Simulation summary

1. amorphous SiO2 with 4.1 OH per 100 Å² of surface, reaction O-[C3H9Si]* + Ru(EtCp)2 → O-Ru(EtCp)* + [C3H9Si]EtCp (Ru(EtCp)2 = bis(ethylcyclopentadienyl)ruthenium) at a full inhibitor layer of (diethylamino)trimethylsilane (bound by SiMe3(NEt2) + H* → SiC3H9* + C4H11N; 2.8 per nm²), less one molecule per cell,, A = 1.45 nm², P = 10 Pa: transition-state theory on rev-vdW-DF2//r2SCAN+rVV10 (remark: not checked against measurements; a higher saddle may lie on the way; from a constrained structure, not a true saddle; one patch of a glass that a learned potential made; the slab has a lower form; with estimated vibrations) log10 of the surface reaction rate constant relative to the adsorbed state, k in s⁻¹, T = 250 °C -27.4
2. a-Si3N4 with 4.3 NH2/nm² and 4.3 NH/nm², reaction [C6H4N3]* + Ru(EtCp)2 → EtCp* + [C6H4N3]Ru(EtCp) (Ru(EtCp)2 = bis(ethylcyclopentadienyl)ruthenium) at a full inhibitor layer of benzotriazole (bound by benzotriazole + NH2* → C6H4N3* + NH3; 3.4 per nm²), less one molecule per cell,, A = 1.16 nm², P = 10 Pa: transition-state theory on rev-vdW-DF2//r2SCAN+rVV10 (remark: not checked against measurements; from a constrained structure, not a true saddle; its edge-sharing tetrahedra may be unusually reactive; one patch of a glass that a learned potential made; the slab has a lower form; with estimated vibrations) log10 of the surface reaction rate constant relative to the adsorbed state, k in s⁻¹, T = 250 °C -37.9
3. amorphous Al2O3 with 7.2 OH per 100 Å² of surface, reaction O-[C4H12NSi]* + Hf(NMe2)4 → O-Hf(NMe2)3* + [C4H12NSi]NMe2 (Hf(NMe2)4 = tetrakis(dimethylamido)hafnium) at a full inhibitor layer of bis(dimethylamino)dimethylsilane (bound by SiMe2(NMe2)2 + H* → SiC4H12N* + C2H7N; 1.8 per nm²), A = 1.11 nm², P = 10 Pa: transition-state theory on ωB97M-V//r2SCAN+rVV10 (remark: not checked against measurements; from a constrained structure, not a true saddle; one patch of a glass that a learned potential made; the slab has a lower form; with estimated vibrations) log10 of the surface reaction rate constant relative to the adsorbed state, k in s⁻¹, T = 250 °C -7.8
4. amorphous HfO2 with 6.7 OH per nm², reaction O-H* + HfCp2Cl2 → O-Hf(C5H5)Cl2* + CpH (HfCp2Cl2 = dichlorobis(cyclopentadienyl)hafnium) at a full inhibitor layer of bis(dimethylamino)dimethylsilane (bound by SiMe2(NMe2)2 + H* → SiC4H12N* + C2H7N; 1.7 per nm²), less one molecule per cell,, 1.19 nm² cell, gas at 10 Pa: transition-state theory on rev-vdW-DF2//r2SCAN+rVV10 (remark: not checked against measurements; from a constrained structure, not a true saddle; one patch of a glass that a learned potential made; with estimated vibrations) log10 of the surface reaction rate constant relative to the adsorbed state, k in s⁻¹, T = 250 °C -10.3
5. bare Ru(0001), reaction HfCp(NMe2)3 → Hf(C5H5)(NMe2)2* + NMe2* (HfCp(NMe2)3 = (cyclopentadienyl)tris(dimethylamido)hafnium) at a full inhibitor layer of pivalic acid (bound by tBuCOOH → C5H9O2* + ½ H2; 3.8 per nm²), less one molecule per cell,, 1.57 nm² cell, gas at 10 Pa: transition-state theory on rev-vdW-DF2//r2SCAN+rVV10 (remark: not checked against measurements; the inhibitors move aside, over an unknown barrier; with estimated vibrations) log10 of the surface reaction rate constant relative to the adsorbed state, k in s⁻¹, T = 250 °C -9.9
6. bare W(110), reaction [C4H10O3P]H* + Ru(EtCp)2 → [C4H10O3P]Ru(EtCp)* + EtCpH (Ru(EtCp)2 = bis(ethylcyclopentadienyl)ruthenium) at a full inhibitor layer of butylphosphonic acid (bound by BuPO3H2 → PC4H10O3* + ½ H2; 5.4 per nm²), less one molecule per cell,, 1.48 nm² cell, gas at 10 Pa: transition-state theory on rev-vdW-DF2//r2SCAN+rVV10 (remark: not checked against measurements; from a constrained structure, not a true saddle; the reference layer relaxed to a lower form; with estimated vibrations) log10 of the surface reaction rate constant relative to the adsorbed state, k in s⁻¹, T = 250 °C -41.2